Formula  Symmetry  Method  Direct optical absorption onset E_onset at 1 μm⁻¹ [eV]  Computed onset energy in excess of the band gap Eg [eV]  Direct optical absorption onset E_onset at 10 μm⁻¹ [eV]  α_direct at λ = 589 nm [per μm]  Ideal solar cell efficiency η (thickness L = 0.5 μm, direct absorption) [%]
C₆H₁₆Cl₂N₂O₃  P2₁  r2SCAN+rVV10 shifted to the HSE06 gap  7.13  0.23  7.56  0.00  0.0